Calculated properties

When V6ZnAu in Pm-3 is calculated with PBEsol+DMFT, the maximum PM-phase persistent d-shell moment is 0.531 Bohr magnetons, the maximum equal-time d-shell moment is 1.990 Bohr magnetons and the quasiparticle mass enhancement is 1.544.
We ran PBEsol+DMFT on cubic Pd3NiRu4P4 in No. 215 and found that its maximum PM-phase persistent d-shell moment is 0.081 Bohr magnetons, its maximum equal-time d-shell moment is 1.496 Bohr magnetons and its quasiparticle mass enhancement is 1.164.
We ran PBEsol+DMFT on fct PtCo and found that its maximum PM-phase persistent d-shell moment is 1.413 Bohr magnetons, its maximum equal-time d-shell moment is 1.852 Bohr magnetons and its quasiparticle mass enhancement is 3.300.
When rhombohedral Pb2RuBaO6 in No. 148 is calculated with PBEsol+DMFT, the maximum PM-phase persistent d-shell moment is 1.374 Bohr magnetons and the maximum equal-time d-shell moment is 2.093 Bohr magnetons.
We ran PBEsol+DMFT on tetragonal Ni2RuPtSi2 in No. 99 and found that its maximum PM-phase persistent d-shell moment is 0.276 Bohr magnetons, its maximum equal-time d-shell moment is 1.479 Bohr magnetons and its quasiparticle mass enhancement is 1.310.
When tetragonal CrRb2F5 in No. 123 is calculated with PBEsol+DMFT, the maximum PM-phase persistent d-shell moment is 2.924 Bohr magnetons and the maximum equal-time d-shell moment is 3.008 Bohr magnetons.
We ran PBEsol+DMFT on TiAlO3 in R-3 and found that its maximum PM-phase persistent d-shell moment is 0.627 Bohr magnetons, its maximum equal-time d-shell moment is 1.361 Bohr magnetons and its quasiparticle mass enhancement is 2.166.
We ran PBEsol+DMFT on hexagonal titanium nitride in No. 187 and found that its maximum PM-phase persistent d-shell moment is 0.232 Bohr magnetons, its maximum equal-time d-shell moment is 1.432 Bohr magnetons and its quasiparticle mass enhancement is 1.300.
We ran PBEsol+DMFT on cubic Ru2MnAs in No. 225 and found that its maximum PM-phase persistent d-shell moment is 3.529 Bohr magnetons and its maximum equal-time d-shell moment is 3.692 Bohr magnetons.
We ran PBEsol+DMFT on MnPd2Ga in Fm-3m and found that its maximum PM-phase persistent d-shell moment is 3.937 Bohr magnetons and its maximum equal-time d-shell moment is 4.026 Bohr magnetons.
We ran PBEsol+DMFT on tetragonal Pd5Ti3 in No. 123 ((001) in-plane biaxial strain of +3%) and found that its maximum PM-phase persistent d-shell moment is 0.185 Bohr magnetons, its maximum equal-time d-shell moment is 1.613 Bohr magnetons and its quasiparticle mass enhancement is 1.189.
We ran PBEsol+DMFT on tetragonal Ag5Co in No. 123 and found that its maximum PM-phase persistent d-shell moment is 1.879 Bohr magnetons and its maximum equal-time d-shell moment is 1.967 Bohr magnetons.
We ran PBEsol+DMFT on triclinic TiBrCl2 in No. 1 and found that its maximum PM-phase persistent d-shell moment is 0.983 Bohr magnetons and its maximum equal-time d-shell moment is 1.427 Bohr magnetons.
When ferroelectric lithium niobate in No. 161 is calculated with PBEsol+DMFT, the maximum PM-phase persistent d-shell moment is 0.003 Bohr magnetons and the maximum equal-time d-shell moment is 1.360 Bohr magnetons.
We ran PBEsol+DMFT on TiHfPtSe6 in P312 and found that its maximum PM-phase persistent d-shell moment is 0.033 Bohr magnetons and its maximum equal-time d-shell moment is 1.447 Bohr magnetons.
We ran PBEsol+DMFT on beta-NbNO and found that its maximum PM-phase persistent d-shell moment is 0.000 Bohr magnetons and its maximum equal-time d-shell moment is 1.408 Bohr magnetons.
When rhombohedral Ni4CaO8 in No. 166 (-1.5% [0001] uniaxial strain) is calculated with PBEsol+DMFT, the maximum PM-phase persistent d-shell moment is 1.768 Bohr magnetons and the maximum equal-time d-shell moment is 1.836 Bohr magnetons.
When tetragonal HfInPd2 in No. 123 is calculated with PBEsol+DMFT, the maximum PM-phase persistent d-shell moment is 0.015 Bohr magnetons, the maximum equal-time d-shell moment is 0.775 Bohr magnetons and the quasiparticle mass enhancement is 1.012.
When orthorhombic PtCoW in No. 44 is calculated with PBEsol+DMFT, the maximum PM-phase persistent d-shell moment is 0.289 Bohr magnetons, the maximum equal-time d-shell moment is 1.486 Bohr magnetons and the quasiparticle mass enhancement is 1.373.
We ran PBEsol+DMFT on HfNbN2 in P63/mmc and found that its maximum PM-phase persistent d-shell moment is 0.046 Bohr magnetons, its maximum equal-time d-shell moment is 1.577 Bohr magnetons and its quasiparticle mass enhancement is 1.031.
When Fe5Ga in Cmmm (-1.6% biaxial strain in the (001) plane) is calculated with PBEsol+DMFT, the maximum PM-phase persistent d-shell moment is 2.158 Bohr magnetons and the maximum equal-time d-shell moment is 2.526 Bohr magnetons.
We ran PBEsol+DMFT on WCo in Pmma and found that its maximum PM-phase persistent d-shell moment is 0.147 Bohr magnetons, its maximum equal-time d-shell moment is 1.465 Bohr magnetons and its quasiparticle mass enhancement is 1.232.
We ran PBEsol+DMFT on rhombohedral NiAg2O2 in No. 166 and found that its maximum PM-phase persistent d-shell moment is 1.053 Bohr magnetons, its maximum equal-time d-shell moment is 1.506 Bohr magnetons and its quasiparticle mass enhancement is 2.934.
We ran PBEsol+DMFT on trigonal SnTiS2Se2 in No. 164 (pressure: 6 GPa) and found that its maximum PM-phase persistent d-shell moment is 0.030 Bohr magnetons, its maximum equal-time d-shell moment is 1.473 Bohr magnetons and its quasiparticle mass enhancement is 1.076.